MgTaRh2 in P4/mmm by r2SCAN -> near-Fermi-level density of states (DOS, window half-width ≈ 0.4 eV) 0.738 states/eV per atom
L12 Ni$_{3}$Ge, substitutional silicon on the nickel site, site fraction 1/24 by HSE12s -> near-Fermi-level density of states (DOS, window half-width ≈ 0.4 eV) 0.344 states/eV per atom
intermetallic LaNi$_{2}$Al$_{3}$ in P6/mmm, No. 191, substitutional yttrium on the lanthanum site, site fraction 1/9 by HISS -> near-Fermi-level density of states (DOS, window half-width ≈ 0.4 eV) 0.452 states/eV per atom
A15 AuTa$_{3}$, substitutional platinum on the tantalum site, site fraction 1/24 by OFR2 -> near-Fermi-level density of states (DOS, window half-width ≈ 0.4 eV) 0.974 states/eV per atom
intermetallic VNi in P4/nmm, No. 129 by MS-PBEl -> near-Fermi-level density of states (DOS, window half-width ≈ 0.4 eV) 0.876 states/eV per atom
intermetallic SrCu$_{3}$ in R-3m, No. 166, substitutional silver on the copper site (site 1 of 2), 8.33% Ag substitution by PBEsol+D3 -> near-Fermi-level density of states (DOS, window half-width ≈ 0.4 eV) 0.401 states/eV per atom
delafossite CoPdO$_{2}$, substitutional manganese on the cobalt site, site fraction 1/7 by PBEsol -> near-Fermi-level density of states (DOS, window half-width ≈ 0.4 eV) 0.385 states/eV per atom, electron spin polarization in an energy window around E$_{F}$ -14.45 %, net spin magnetization integrated over the cell 2.485 μ_B, largest local magnetic moment (spin contribution) 2.365 μ_B
Nb5Pd2 in I4/mmm, neutral H interstitial, 35-atom cell by HSEsol -> near-Fermi-level density of states (DOS, window half-width ≈ 0.4 eV) 0.671 states/eV per atom
magnesium lanthanum rhodium silicide (MgLaRhSi$_{2}$) in F222, No. 22 by MS-PBEl -> near-Fermi-level density of states (DOS, window half-width ≈ 0.4 eV) 0.468 states/eV per atom
yttrium bismuth oxide (Y$_{2}$BiO$_{2}$) in I4/mmm, No. 139, substitutional chromium on the bismuth site, site fraction 1/5 by LDA -> near-Fermi-level density of states (DOS, window half-width ≈ 0.4 eV) 0.143 states/eV per atom, electron spin polarization in an energy window around E$_{F}$ 28.96 %, net spin magnetization integrated over the cell 3.996 μ_B, largest local magnetic moment (spin contribution) 3.772 μ_B
CrB-type NiB, substitutional sulfur on the boron site, site fraction 1/12 by PBEsol -> near-Fermi-level density of states (DOS, window half-width ≈ 0.4 eV) 0.403 states/eV per atom
Sc$_{6}$SbSe$_{5}$ in C2/m, No. 12 by r2SCAN -> near-Fermi-level density of states (DOS, window half-width ≈ 0.4 eV) 0.571 states/eV per atom
vanadium tantalum silicide (VTa$_{2}$Si$_{2}$) in P4/mbm, No. 127 by LDA -> near-Fermi-level density of states (DOS, window half-width ≈ 0.4 eV) 0.650 states/eV per atom
Fe6IrGa in R-3m, neutral Ir vacancy, 32-atom cell by r2SCAN -> near-Fermi-level density of states (DOS, window half-width ≈ 0.4 eV) 0.470 states/eV per atom, electron spin polarization in an energy window around E$_{F}$ -22.87 %, net spin magnetization integrated over the cell 67.95 μ_B, largest local magnetic moment (spin contribution) 3.100 μ_B
MgZr6N in P-1, neutral Zr interstitial, 24-atom cell by r2SCAN -> near-Fermi-level density of states (DOS, window half-width ≈ 0.4 eV) 0.897 states/eV per atom
In$_{4}$Au$_{3}$Ag$_{5}$Mg$_{2}$Ca$_{2}$ in Cm, No. 8 by r2SCAN -> near-Fermi-level density of states (DOS, window half-width ≈ 0.4 eV) 0.322 states/eV per atom, mixing energy relative to CaMgAu$_{4}$In$_{2}$ and CaMgAg$_{4}$In$_{2}$ in the R-3m structure -5.715 meV/atom
intermetallic NpAl$_{4}$ in C2/c, No. 15 by BEEF-vdW (remark: not the ground state) -> near-Fermi-level density of states (DOS, window half-width ≈ 0.4 eV) 1.191 states/eV per atom, electron spin polarization in an energy window around E$_{F}$ 63.78 %, largest local magnetic moment (spin contribution) 3.756 μ_B
Ga$_{2}$Cu$_{2}$NiPdZr$_{2}$ in P-4m2, No. 115 by r2SCAN+rVV10 -> near-Fermi-level density of states (DOS, window half-width ≈ 0.4 eV) 0.388 states/eV per atom
hafnium iron silicide (Hf$_{4}$FeSi) in P4/mcc, No. 124 by HSE12s -> near-Fermi-level density of states (DOS, window half-width ≈ 0.4 eV) 0.746 states/eV per atom
In4Cu4BiSb3 in P-43m by PBEsol (remark: doubtful) -> near-Fermi-level density of states (DOS, window half-width ≈ 0.4 eV) 0.483 states/eV per atom
Co2Cu2Ni3 in P-1 by HSE06 -> near-Fermi-level density of states (DOS, window half-width ≈ 0.4 eV) 0.287 states/eV per atom, electron spin polarization in an energy window around E$_{F}$ -29.55 %, largest local magnetic moment (spin contribution) 2.072 μ_B
Ti$_{3}$TaSi$_{2}$Ge$_{2}$ in Pmm2, No. 25, substitutional zirconium on the tantalum site, site fraction 1/4 by rev-vdW-DF2 -> near-Fermi-level density of states (DOS, window half-width ≈ 0.4 eV) 0.578 states/eV per atom
WTiSi2C4 in P3m1, Sn substituting for Si (site 2 of 2), 12.5% Sn by HSE06 -> near-Fermi-level density of states (DOS, window half-width ≈ 0.4 eV) 0.203 states/eV per atom
intermetallic Ti$_{2}$Ir$_{9}$Ni in P4/mmm, No. 123, neutral nickel vacancy, periodic cell with 48 atoms by TM -> near-Fermi-level density of states (DOS, window half-width ≈ 0.4 eV) 0.928 states/eV per atom